formula & space group & system & method & remark & result & measured \\
\hline
Ti₇Ni & Im3̄m & - & HSE06 & - & formation energy 0.1 eV/atom & - \\
Rb₂CuNiCl₆ & P3̄m1 & - & LDA & - & magnetic moment 0.1 μB/atom & - \\
C₄H₆N₂S₂Sn & Pmmn & at 4 GPa & r²SCAN+rVV10+SOC & - & hole mass (harmonic mean over directions) 2.047 m_e & - \\
Zn₂LaBiO₆ & R3̄ & - & MACE-MPA-0+D3(BJ) (machine-learned potential) & - & shear modulus (Hill average) 41.58 GPa; Young's modulus (Hill average) 112.5 GPa; elastic constant C11 208.2 GPa; elastic constant C12 104.9 GPa; elastic constant C13 92.33 GPa; elastic constant C33 163.3 GPa & - \\
Sr4AuHg3 & Pmm2 & - & r2SCAN & - & formation energy -0.6 eV/atom & - \\
beta-aluminium titanate & - & +2% uniaxial strain along [001] & WC & - & computed band gap 3.1 eV & - \\
Fe2Co3Ge & P-3m1 & - & PBEsol+DMFT & - & largest lasting moment of a d shell in the paramagnet 2.514 μB; largest instantaneous moment of a d shell 2.733 μB & - \\
ScAg₂InS₄ & P2/m & - & PBEsol & - & onset of strong absorption (10 per μm) 2.363 eV; reflectance at 589 nm 29.48 %; refractive index at 589 nm 3.334; extinction coefficient at 589 nm 0.355; refractive index at 193 nm 1.577; extinction coefficient at 193 nm 1.738 & - \\
VTi₂Si₃C₆ & P3m1 & at 6 GPa & TASK & - & density of states within about 0.4 eV of the Fermi level 0.256 states/eV per atom & - \\
Au₂ZnGeSe₄ & Pmn2₁ & - & PBEsol & - & volume 24 Å³/atom & - \\
zinc metatitanate (ZnTiO₃) & R3̄ & - & evGW@r²SCAN & - & computed band gap 5.4 eV & ZnTiO3 (c-ZnTiO3): optical gap = 3.36 eV (assigned to this phase in a multiphase sol-gel powder, DR UV-vis) \\
BaTl₂Se₂O₈ & R3̄m & - & LDA & doubtful: it includes the strain energy of another functional's geometry & formation energy -1.5 eV/atom & - \\
CrIr₂Ni₉ & P4/mmm & - & PBEsol & - & transverse speed of sound in a polycrystal 3.108 km/s; elastic Debye temperature 463.0 K & - \\
Ga3AlPAs3 & Pmm2 & +1.5% uniaxial strain along [100] & SCAN & - & computed band gap 1.3 eV & - \\
AgZnTe₂ & Cm & - & PBEsol & - & volume 29 Å³/atom & - \\
Ni₃Al₅ & C2/m & +3% biaxial strain in the (001) plane & EAM (force field) & - & energy relative to the unstrained cell 14.39 meV/atom; mean in-plane stress, positive in tension 5.299 GPa & - \\
Y₂Pd₁₂BiAs & I4/mmm & - & MS-PBEl & - & density of states within about 0.4 eV of the Fermi level 0.482 states/eV per atom & - \\
Ti₄Ru₂NiAl₉ & P4mm & +3% uniaxial strain along [001] & LDA & - & density of states within about 0.4 eV of the Fermi level 0.710 states/eV per atom & - \\
W₂MoRh & R3̄m & - & PBEsol & - & formation energy 0.2 eV/atom & - \\
SnGeSeTe & R3m & +2% biaxial strain in the (10-10) plane, other dimensions held & r2SCAN & - & computed smallest direct gap 0.667 eV & - \\
MgCd₃SeTe₃ & Amm2 & - & GAM & - & hole mass (harmonic mean over directions) 0.235 m_e & - \\
ScAgLi2 & Fm-3m & - & LDA & - & volume 16 Å³/atom & - \\
YAlO₂S & P4mm & - & LDA & - & electron effective mass 0.48 m_e & - \\
Ti₂TaV₃C₄ & P3̄m1 & at 8 GPa & HSE06 & - & volume 11 Å³/atom & - \\
CrTiCl5 & Immm & - & r²SCAN+rVV10 & - & magnetic moment 0.7 μB/atom & - \\
In₃Ba₂SrAsSb₂ & Amm2 & - & PBEsol & - & volume 32 Å³/atom & - \\
Ba₂CuFeO₃S & P4/nmm & -3.6% biaxial strain in the (100) plane & PBEsol & - & volume 15 Å³/atom & - \\
Ga₂SnSi₃O₁₁ & P1 & - & MACE-MPA-0+D3(BJ) (machine-learned potential) & - & bulk modulus 50 GPa & - \\
V₂WMo₂ & R3̄m & - & PBEsol+DMFT & - & largest lasting moment of a d shell in the paramagnet 0.135 μB; largest instantaneous moment of a d shell 1.820 μB; mass enhancement of the quasiparticles 1.158 & - \\
CuFeBr₂I₂ & C2 & - & HSE06 & - & formation energy -0.7 eV/atom & - \\
indium orthovanadate-III & - & - & DD-r²SCANH & - & computed band gap 6.0 eV & - \\
C₅As₄ & R3c & - & optB88-vdW & - & hole mass (harmonic mean over directions) 0.983 m_e & - \\